Calculated properties

ordered Sn2.5Si0.5N4 in Pm; PBEsol+D3(BJ); ΔEf: -0.15 eV atom⁻¹
Ga4In2S3Te3 in Cm; PET-OMat-S+D3(BJ) (machine-learned potential); ΔEf: -0.44 eV atom⁻¹
Ag4SSe3Te4Y4 in Cm; GGA-PBEsol; ΔEf: -1.08 eV atom⁻¹
AsSc4Te3 in I4/mmm; GGA-PBEsol; ΔEf: -1.23 eV atom⁻¹
Al6CoCu2Ir in P3m1; r2SCAN+rVV10; ΔEf: -0.49 eV atom⁻¹
ordered ReS0.5Se1.5 in P-1, two-dimensional (2D) nanosheet, 1L nanosheet; PET-MAD-S 1.6+D3(BJ) (machine-learned potential); ΔEf: -0.47 eV atom⁻¹
As2SeSiY4 in I-4m2; r²SCAN; ΔEf: -1.69 eV atom⁻¹
CdSnWO6 in P42nm; r²SCAN; ΔEf: -1.91 eV atom⁻¹